Relaxed structures from a DFT study of C2H6 adsorbed on bare GaAs(110)

They can include metastable forms and reference structures, such as a clean host or a free molecule. Learned potentials proposed many of the starting structures, and made any amorphous part.

A slab (As30C2Ga30H6), relaxed in r2SCAN+rVV10 with the first 24 atoms held:
68
Lattice="11.9803 0 0 0 11.2952 0 0 0 29" pbc="T T F"
As 1.997 1.584 5
As 5.99 1.583 5.001
As 9.984 1.584 5
As 1.997 7.231 5
As 5.99 7.231 5
As 9.984 7.231 5
Ga 0 0.397 5.671
Ga 3.993 0.396 5.671
Ga 7.987 0.396 5.671
Ga 0 6.044 5.671
Ga 3.993 6.044 5.671
Ga 7.987 6.044 5.671
Ga 1.996 2.787 7.159
Ga 5.99 2.787 7.159
Ga 9.984 2.787 7.159
As 0 4.211 7.239
As 3.993 4.21 7.239
As 7.987 4.21 7.239
Ga 1.997 8.434 7.158
Ga 5.99 8.434 7.159
Ga 9.984 8.434 7.158
As 0 9.858 7.238
As 3.994 9.858 7.238
As 7.987 9.858 7.238
As 1.997 1.43 9.231
As 5.99 1.429 9.231
As 9.984 1.431 9.23
Ga 0.001 5.646 9.233
Ga 3.994 5.647 9.232
Ga 7.986 5.647 9.231
As 1.997 7.081 9.232
As 5.99 7.082 9.232
As 9.984 7.08 9.232
Ga 0 11.291 9.233
Ga 3.993 11.291 9.233
Ga 7.988 11.291 9.233
As 0.002 4.206 11.223
As 3.994 4.21 11.224
As 7.986 4.208 11.22
As -0.001 9.863 11.228
As 3.993 9.858 11.23
As 7.989 9.859 11.231
Ga 2 2.784 11.303
Ga 5.99 2.786 11.3
Ga 9.983 2.787 11.299
Ga 1.994 8.437 11.305
Ga 5.991 8.437 11.303
Ga 9.986 8.436 11.303
Ga 3.994 0.4 12.795
Ga 7.988 0.402 12.796
Ga 11.978 0.381 12.829
Ga 0.002 6.04 12.788
Ga 3.995 6.045 12.789
Ga 7.982 6.04 12.785
As 2 1.589 13.461
As 5.99 1.588 13.463
As 9.98 1.597 13.457
As 1.997 7.229 13.462
As 5.991 7.232 13.462
As 9.981 7.22 13.456
H 11.642 9.817 14.498
C 11.762 10.101 15.555
H 0.251 11.087 15.611
H 9.729 10.806 15.838
H 0.487 9.38 15.972
H 9.956 9.095 16.2
C 10.421 10.078 16.27
H 10.538 10.325 17.326

A slab (As30C2Ga30H6), relaxed in r2SCAN+rVV10 with the first 24 atoms held:
68
Lattice="11.9803 0 0 0 11.2952 0 0 0 29" pbc="T T F"
As 1.997 1.584 5
As 5.99 1.583 5.001
As 9.984 1.584 5
As 1.997 7.231 5
As 5.99 7.231 5
As 9.984 7.231 5
Ga 0 0.397 5.671
Ga 3.993 0.396 5.671
Ga 7.987 0.396 5.671
Ga 0 6.044 5.671
Ga 3.993 6.044 5.671
Ga 7.987 6.044 5.671
Ga 1.996 2.787 7.159
Ga 5.99 2.787 7.159
Ga 9.984 2.787 7.159
As 0 4.211 7.239
As 3.993 4.21 7.239
As 7.987 4.21 7.239
Ga 1.997 8.434 7.158
Ga 5.99 8.434 7.159
Ga 9.984 8.434 7.158
As 0 9.858 7.238
As 3.994 9.858 7.238
As 7.987 9.858 7.238
As 1.996 1.43 9.231
As 5.99 1.431 9.23
As 9.984 1.429 9.231
Ga -0.001 5.647 9.232
Ga 3.992 5.645 9.233
Ga 7.987 5.647 9.231
As 1.996 7.081 9.232
As 5.989 7.08 9.232
As 9.983 7.082 9.231
Ga 0 11.291 9.233
Ga 3.993 11.292 9.233
Ga 7.986 11.292 9.233
As 3.99 4.206 11.224
As 7.986 4.208 11.22
As 11.979 4.21 11.224
As 0 9.858 11.23
As 3.993 9.863 11.227
As 7.984 9.859 11.231
Ga 1.992 2.784 11.302
Ga 5.99 2.786 11.301
Ga 9.983 2.786 11.3
Ga 1.999 8.437 11.305
Ga 5.986 8.436 11.303
Ga 9.982 8.437 11.303
Ga 3.994 0.38 12.83
Ga 7.985 0.401 12.796
Ga 11.979 0.4 12.795
Ga 3.99 6.04 12.788
Ga 7.991 6.041 12.785
Ga 11.978 6.044 12.789
As 1.992 1.59 13.46
As 5.992 1.595 13.459
As 9.982 1.588 13.463
As 1.995 7.229 13.462
As 5.991 7.221 13.457
As 9.982 7.232 13.462
H 4.299 9.816 14.503
C 4.169 10.107 15.556
H 3.712 11.099 15.602
H 6.207 10.786 15.861
H 3.448 9.397 15.967
H 5.954 9.08 16.229
C 5.501 10.07 16.288
H 5.374 10.324 17.341

A slab (As30C2Ga30H6), relaxed in r2SCAN+rVV10 with the first 24 atoms held:
68
Lattice="11.9803 0 0 0 11.2952 0 0 0 29" pbc="T T F"
As 1.997 1.584 5
As 5.99 1.583 5.001
As 9.984 1.584 5
As 1.997 7.231 5
As 5.99 7.231 5
As 9.984 7.231 5
Ga 0 0.397 5.671
Ga 3.993 0.396 5.671
Ga 7.987 0.396 5.671
Ga 0 6.044 5.671
Ga 3.993 6.044 5.671
Ga 7.987 6.044 5.671
Ga 1.996 2.787 7.159
Ga 5.99 2.787 7.159
Ga 9.984 2.787 7.159
As 0 4.211 7.239
As 3.993 4.21 7.239
As 7.987 4.21 7.239
Ga 1.997 8.434 7.158
Ga 5.99 8.434 7.159
Ga 9.984 8.434 7.158
As 0 9.858 7.238
As 3.994 9.858 7.238
As 7.987 9.858 7.238
Ga 7.987 -0.001 9.231
As 1.997 1.431 9.231
As 5.991 1.433 9.231
As 9.985 1.432 9.232
Ga 0 5.646 9.232
Ga 3.993 5.644 9.233
Ga 7.989 5.644 9.233
As 1.997 7.079 9.231
As 5.99 7.077 9.231
As 9.984 7.08 9.231
Ga 0 11.291 9.233
Ga 3.994 11.294 9.231
As 0.001 4.214 11.223
As 3.993 4.21 11.229
As 7.989 4.211 11.23
As 0.001 9.854 11.226
As 3.994 9.857 11.223
As 7.987 9.856 11.221
Ga 1.995 2.788 11.3
Ga 5.991 2.789 11.303
Ga 9.987 2.788 11.304
Ga 1.999 8.432 11.305
Ga 5.99 8.435 11.3
Ga 9.983 8.432 11.304
Ga 0.001 0.395 12.79
Ga 3.997 0.397 12.787
Ga 7.984 0.394 12.787
Ga 0.001 6.025 12.824
Ga 3.995 6.047 12.794
Ga 7.989 6.049 12.794
As 1.999 1.581 13.459
As 5.991 1.585 13.462
As 9.981 1.577 13.46
As 2 7.235 13.462
As 5.992 7.236 13.461
As 9.984 7.237 13.461
H 0.149 4.168 14.504
H 10.649 4.431 15.426
C 11.737 4.407 15.504
H 0.1 5.405 15.782
H 11.859 2.362 16.207
H 1.319 3.318 16.547
C 0.23 3.354 16.496
H 11.832 3.567 17.497
